crystal; symmetry; system; theory; result
alpha-AgGaO2; -; uniaxial strain ε = +2% along [11-20]; DFT-LDA; "strain-induced change in total energy 2.962 meV atom⁻¹; stress along the uniaxial loading direction (positive for tension) 4.141 GPa"
calcium indium selenide Ca2In2Se5; P-3m1; -; optPBE-vdW; formation energy per atom -1.22 eV per atom